Simulation summary

We ran r2SCAN+rVV10//rev-vdW-DF2 on the reaction Al(dmap)(CH3)* → Al(CH3)* + dmap* on Al/Cu-terminated η2-CuAl(001) (axes b < c < a) (dmap: 1-dimethylamino-2-propoxide) (remark: this method puts whole depositions too far uphill) and found that its energy change of the surface reaction, each species adsorbed on its own is 0.59 eV.
We ran RPBE//rev-vdW-DF2 on SiH2OC(CH3)(CHC(CH3)(O))* → SiHOC(CH3)(CHC(CH3)(O))* + H* on Rh(100) (remark: not checked against measurements) and found that its energy change of the surface reaction, each species adsorbed on its own is -0.86 eV.
We ran r2SCAN+rVV10//rev-vdW-DF2 on CCCHO* dissociation into HCO* and C2* on Ir(100) (remark: not checked against measurements) and found that its energy change of the surface reaction, each species adsorbed on its own is 0.11 eV.
We ran optB88-vdW//rev-vdW-DF2 on the reaction of adsorbed cyclo[CCCH2CHCCHCH2CH] with adsorbed O to adsorbed cyclo[CCCHCH2CHCCHCH] and OH on Pt(111) (remark: not checked against measurements) and found that its energy change of the surface reaction, each species adsorbed on its own is 0.17 eV.
We ran ωB97M-V//r2SCAN+rVV10 on the ligand transfer F* + SiH4 → H* + SiH3F, which hands H to a top Hf atom (originally bonded to 5 F and 3 O) on fluorinated (-111) facet of m-HfO2 carrying 18.3 F per square nanometre (1.31 nm² cell) (remark: not checked against measurements; the product has a lower form; the starting site has a lower form; the surface is metastable, as it has a lower form) and found that its overall reaction energy, separated reactants to separated products is 0.99 eV and its product desorption energy is 0.25 eV.
When the reaction NH3* → NH2* + H* on Mo(321) precovered with 2.4 (Cp) per nm² (1.67 nm² cell) is calculated with optB88-vdW//rev-vdW-DF2 (remark: not checked against measurements; the layer rearranges into a lower form than its reference; the layer has a lower arrangement that the search missed), the energy change of the surface reaction, each species adsorbed on its own is -1.40 eV.
When the reaction Ru(Me-amd)2(CO)2* → Ru(Me-amd)(CO)2* + Me-amd* on Ru(10-15) precovered with 17.7 Si per nm² (1.69 nm² cell, Me-amd: N,N'-dimethylacetamidinate) is calculated with RPBE//rev-vdW-DF2 (remark: this method puts whole depositions too far uphill; the surface itself rearranges; the layer rearranges into a lower form than its reference; the layer is metastable), the energy change of the surface reaction, each species adsorbed on its own is -2.89 eV.
We ran r2SCAN+rVV10 on the reaction SbH3(g) → SbH2* + H* (dissociative adsorption; SbH2 goes to the Sn atom and H to the Ge atom) at the two atoms of one dimer (bare Ge and bare Sn) on otherwise H-covered Ge(001)-2×1 (2.56 nm² cell) (remark: not checked against measurements; one fragment hasn't reached its own site; other bonds change too) and found that its reaction energy ΔE, separated reactants → product is -1.59 eV.